formula  symmetry  theory  result
RbCdTiCl6  Cc, no. 9  r²SCAN+U+rVV10  minimum Ti–Cl interatomic distance 2.43 Å; minimum Cd–Cl interatomic distance 2.60 Å; minimum Rb–Cl interatomic distance 3.23 Å
Ni2Ru3Rh6  P-1, no. 2  DFT-r2SCAN  minimum Ni–Rh interatomic distance 2.60 Å; nearest-neighbour Ru–Ru distance 2.60 Å; minimum Ni–Ru interatomic distance 2.62 Å
Mn2Pd4InSb  R-3m, no. 166  DFT-r2SCAN  minimum Mn–Pd interatomic distance 2.74 Å; minimum Pd–Sb interatomic distance 2.75 Å; minimum Pd–In interatomic distance 2.78 Å
CuAuTe2  I-42d  r²SCAN+rVV10  minimum Cu–Te interatomic distance 2.51 Å; minimum Au–Te interatomic distance 2.68 Å